{"formula": "MoW3O12", "sg": "P4", "case": "-0.75% biaxial strain in the (001) plane", "xc": "HSE06@PBE", "calculated minimum direct energy gap [eV]": 2.275}
{"formula": "Al2PAs", "sg": "P3m1", "case": "at 1 GPa", "xc": "DFT-PBE", "calculated minimum direct energy gap [eV]": 1.802}
{"formula": "Sb3InSe2Te4", "case": "isolated sheet", "xc": "DFT-PBE", "calculated minimum direct energy gap [eV]": 0.859}
{"formula": "TiSi3C4", "sg": "P-4m2", "case": "-1.2% uniaxial strain along [001]", "xc": "rSCAN", "calculated minimum direct energy gap [eV]": 1.694}
{"formula": "AlGa2In3P6", "sg": "Cm", "xc": "DFT-PBE", "calculated minimum direct energy gap [eV]": 0.844}
{"formula": "Pb4S3Se", "sg": "R-3m", "xc": "DFT-HSE06", "calculated minimum direct energy gap [eV]": 0.691}
{"formula": "Sr2ZrTiO6", "sg": "I4/m", "case": "+0.5% uniaxial strain along [001]", "xc": "HSE03", "calculated minimum direct energy gap [eV]": 3.954}
{"formula": "SnAsSe", "case": "isolated sheet, on the lattice of GeAsSe", "xc": "PBE+D3(BJ)", "calculated minimum direct energy gap [eV]": 1.411}